{"compound": "Fe3 Sc2 Si1", "space_group": "P63/mmc", "method": "r2SCAN", "total magnetic moment per atom [μB/atom]": 0.00}
{"compound": "Er1 I1 Se1", "space_group": "Pmmn", "method": "r2SCAN+rVV10", "remark": "4f moments left out", "total magnetic moment per atom [μB/atom]": 0.00}
{"compound": "Cd4SeS3", "space_group": "Pmn21", "method": "r2SCAN", "total magnetic moment per atom [μB/atom]": 0.00}
{"compound": "Ba2 S4 Zr1", "space_group": "I4/mmm", "method": "r2SCAN", "total magnetic moment per atom [μB/atom]": 0.00}